When a (010)-oriented CaPtSi surface [P21/c] (slab thickness = 8.6 Å) is calculated with DFT-PBEsol, the density of electronic states g(E) within roughly 0.2 eV on either side of the Fermi level is 0.476 states/eV per atom.

We ran DFT-PBEsol on the (010) surface of MgNiIn [Pnma] (10.7 Å film) and found that its density of electronic states g(E) within roughly 0.2 eV on either side of the Fermi level is 0.513 states/eV per atom.

When a (100)-cut slab of MgZrSb (ca. 11 Å thick, in the ordered crystal's own setting, outermost Mg sites occupied by Cd) is calculated with DFT-HSE06, the density of electronic states g(E) within roughly 0.2 eV on either side of the Fermi level is 0.324 states/eV per atom.

When a (110)-oriented TiVMoCo surface [F-43m] (slab thickness = 4.2 Å) is calculated with DFT-r2SCAN, the density of electronic states g(E) within roughly 0.2 eV on either side of the Fermi level is 0.937 states/eV per atom.

When Au2SbTe [R-3m] is calculated with DFT-HSE06, the density of electronic states g(E) within roughly 0.2 eV on either side of the Fermi level is 0.476 states/eV per atom and the average electron speed at the Fermi level is 9.652 10⁵ m/s.

We ran DFT-HSE06 on a (11-20)-oriented Zr2TiN surface [P63/mmc] (slab thickness = 6.3 Å) and found that its density of electronic states g(E) within roughly 0.2 eV on either side of the Fermi level is 0.746 states/eV per atom.

We ran DFT-HSE06 on Pd4CuIn [C2/m] and found that its density of electronic states g(E) within roughly 0.2 eV on either side of the Fermi level is 0.280 states/eV per atom.

We ran DFT-r2SCAN on Ti3TaIn2 [P-3m1] and found that its density of electronic states g(E) within roughly 0.2 eV on either side of the Fermi level is 0.707 states/eV per atom.

We ran SG4 on a (100)-oriented ZrRhCuSi2 surface [I-4m2] (slab thickness = 3.7 Å) and found that its density of electronic states g(E) within roughly 0.2 eV on either side of the Fermi level is 0.688 states/eV per atom.

We ran optB86b-vdW on a (10-11)-oriented Pt2Sn5 surface [R-3m] (slab thickness = 11.7 Å) and found that its density of electronic states g(E) within roughly 0.2 eV on either side of the Fermi level is 0.462 states/eV per atom.

When a (100)-oriented TiVAs surface [P4/nmm] (slab thickness = 8.9 Å) is calculated with MS0, the density of electronic states g(E) within roughly 0.2 eV on either side of the Fermi level is 0.635 states/eV per atom.

When a (10-10)-oriented ordered CaCu2Si0.5Ge0.5 surface [P-3m1] (slab thickness = 7.1 Å) is calculated with DFT-HSE06, the density of electronic states g(E) within roughly 0.2 eV on either side of the Fermi level is 0.185 states/eV per atom.